rhombohedral Tl₃PS₃ (space group #160)
functional: MS0
heat of formation: -0.3 eV/atom

Ti₂AlC MAX phase
functional: OFR2
heat of formation: -0.8 eV/atom